Computed values

product complex of the gas-phase protolysis NiCp2 + HCl → NiCpCl + CpH, total spin 1
functional: r2SCAN-D4//ωB97X-D3(BJ)
remark: not checked against measurements
enthalpy at 298 K with respect to the infinitely separated reactants: -21.6 kJ/mol

an intermediate of the gas-phase ligand exchange Rh(CH2CHCH2)3 + AlCl3 → Rh(CH2CHCH2)2Cl + Al(CH2CHCH2)Cl2, singlet, with both the old and the new bonds
functional: PW6B95-D3(BJ)//ωB97X-D3(BJ)
remark: not checked against measurements
enthalpy at 298 K with respect to the infinitely separated reactants: -100.9 kJ/mol

reactant-complex minimum on the gas-phase potential energy surface for the protolysis TiF4 + (CH3)2NNH2 → Ti(CH3N(CH3)NH)F3 + HF, singlet state
functional: PBE0-D3(BJ)//ωB97X-D3(BJ)
remark: not checked against measurements
enthalpy at 298 K with respect to the infinitely separated reactants: -81.4 kJ/mol

the reactant complex of the gas-phase ligand exchange Nb((CH3)3CN)(N(CH3)2)3 + AlCl3 → Nb((CH3)3CN)(N(CH3)2)2Cl + Al(N(CH3)2)Cl2, singlet
functional: r2SCAN-D4//ωB97X-D3(BJ)
remark: not checked against measurements
enthalpy at 298 K with respect to the infinitely separated reactants: -194.4 kJ/mol